Simulation summary

Within HSE06 ΔSCF on r2SCAN+rVV10 geometries, a surface Zr atom (bonded to 6 O, and to C of the adsorbate; 1.6 Å below the adsorbate-free surface's top heavy atom) beside intact adsorbed Pt(MeCp)Me3 on hydroxylated m-ZrO₂(1̄11) at a bridging OH coverage of 4.5 nm⁻² (coverage 0.75 per nm²) (remark: its lab check passed, but had no case like this; its calibration, in a metal, may not carry over; less sure for a transition metal in a compound) is found to have a core-level Zr 3d5/2 binding energy (from the vacuum level of the adsorbate-free surface, calibrated to one measured line) of 185.83 eV.